Computed values

Within MACE-MPA-0 (machine-learned potential), MoTlO4 (Cmmm) is found to have a lowest optical phonon frequency at Γ (imaginary shown as negative) of 68.55 cm^-1.
Co₄Ge₃Mo₄Si (P-43m) was studied in PET-OMat-S (machine-learned potential), where its lowest optical phonon frequency at Γ (imaginary shown as negative) equals 125.3 cm^-1.
Within PBEsol, TiMoN2 (P63/mmc) is found to have a lowest optical phonon frequency at Γ (imaginary shown as negative) of 137.9 cm^-1.
Zr3CrN4 (R-3m) was studied in SevenNet-0 (machine-learned potential), where its lowest optical phonon frequency at Γ (imaginary shown as negative) equals 87.16 cm^-1.